Calculated properties

| Crystal | Space group | Case | Functional | Remark | Result |
|---|---|---|---|---|---|
| MnCo2Sn | Fm-3m | uniaxial strain ε = -1.5% along [110] | DFT-PBEsol | without LO-TO splitting | top zone-centre optical mode 258 1/cm |
| Li2CdSiTe4 | I-42m | - | PET-OMAD-S+D3(BJ) (machine-learned potential) | without LO-TO splitting | top zone-centre optical mode 388 1/cm |
| Li2BaZrO4 | I-42m | - | MACE-MPA-0 (machine-learned potential) | - | modulus of rigidity (Hill average) 27.74 GPa; modulus of elasticity (Hill average) 72.78 GPa; elastic stiffness c11 129.0 GPa; elastic stiffness c12 50.17 GPa; elastic stiffness c13 36.24 GPa; elastic stiffness c33 89.85 GPa |
| Ti2ZrMoN4 | P-6m2 | - | OFR2 | - | formation energy per atom -1.38 eV per atom |
| Ta8CoSi3 | P422 | - | OFR2 | - | computed E_gap 0.00 eV |
| Cu2ScAlO4 | R-3m | 1/1 SL | PET-MAD-S 1.6 (machine-learned potential) | - | bulk modulus B 163 GPa |
| TiRh2Zn | Fm-3m | - | PET-OMAD-S (machine-learned potential) | - | volume per atom 13.6 Å³ per atom |
| ScNbC2 | R-3m | lattice fixed to that of TiNbC2 | DFT-HSE06 | - | N(E) within ~0.2 eV of E_F 0.104 states/eV per atom |
| Sc2VAlN | P4/mmm | - | DFT-PBEsol | - | magnetic moment 0.17 μB/atom |
| Fr2CuBr5 | P4/mmm | - | DFT-HSE06 | doubtful: it relaxed to a cell whose proportions differ from the given one's by over 8% | formation energy per atom -1.09 eV per atom |
| HfSn2PtS8 | C2/m | (100)-plane biaxial strain: +1.5% | DFT-HSE06 | - | computed lowest direct bandgap 1.759 eV; strain energy E_s 2.255 meV per atom; average of the two in-plane principal stresses (tension taken as positive) 1.022 GPa |
| K2AgF5 | P4/mmm | - | r²SCAN+D3(BJ) | doubtful: it includes the strain energy of another functional's geometry | formation energy per atom -2.10 eV per atom |